Simulation summary

[r²SCAN+rVV10] Y2Co12P7 in P-6, Sc substituting for Y (15-fold site), 1 in 4: D(E) averaged from about 0.4 eV below to about 0.4 eV above EF = 0.434 states/eV per atom, degree of spin polarisation around EF = 11.41 %, largest local spin magnetic moment μ_spin = 1.443 μ_B
[LDA] CsCl-type CoSi in Pm-3m, In incorporated on the Si sublattice, substitution level 1/16: D(E) averaged from about 0.4 eV below to about 0.4 eV above EF = 0.575 states/eV per atom, total magnetization of the cell = 0.000 μ_B, largest local spin magnetic moment μ_spin = 0.000 μ_B